α-cristobalite SiO2(101) with a single-silanol density of 4.9 nm⁻², band of the Si-O stretch of OH bonded to Hf and Si (one mode per cell) at the reacting site after the step Hf-O-H* + SiCl4 → Hf-O-SiCl3* + HCl (earlier: HfCl4 binds at O-H and loses Cl as HCl, then H2O replaces the grafted group's Cl with OH, releasing HCl (three times)), lateral cell size 1.6 nm²; rev-vdW-DF2 (remark: such values missed their lab check in r2SCAN+rVV10; the product may have lower forms); harmonic frequency ω 811 cm⁻¹